Computed values

La/W co-doped tetragonal HfO2 (P42/nmc) with 6.25% La and 3.12% W on the cation sites, zero pressure, one Hf29La2WO64 SQS; r2SCAN (remark: not checked against measurements; the tetragonal cell is distorted, and is tetragonal only on average); minimum pseudocubic lattice parameter 5.100 Å; b_pc (a_pc ≤ b_pc ≤ c_pc) 5.116 Å; longest pseudocubic lattice parameter 5.245 Å
P21/c-phase ZrO2 doped with germanium (6.25% of cations) and containing uncompensated oxygen vacancies (3.12% of oxygen sites), zero pressure, one Zr30Ge2O62 SQS; r2SCAN (remark: not checked against measurements); minimum pseudocubic lattice parameter 5.155 Å; b_pc (a_pc ≤ b_pc ≤ c_pc) 5.211 Å; longest pseudocubic lattice parameter 5.348 Å
tetragonal (P42/nmc) Hf0.5Zr0.5O2 with Ba on 3.12% of the cation sites and compensating vacancies on 1.56% of the O sites, clamped to the polar phase's (111) plane at 0% biaxial strain, in its own lowest orientation, one quasi-random Zr16Hf15BaO63 cell; r2SCAN (remark: not checked against measurements; the tetragonal cell is distorted, and is tetragonal only on average); minimum pseudocubic lattice parameter 5.124 Å; b_pc (a_pc ≤ b_pc ≤ c_pc) 5.153 Å; longest pseudocubic lattice parameter 5.182 Å
P21/c-phase HfO2 doped with silicon (6.25% of cations) and containing uncompensated oxygen vacancies (1.56% of oxygen sites), zero pressure, one Hf30Si2O63 SQS; LDA (remark: not checked against measurements); minimum pseudocubic lattice parameter 5.049 Å; b_pc (a_pc ≤ b_pc ≤ c_pc) 5.060 Å; longest pseudocubic lattice parameter 5.254 Å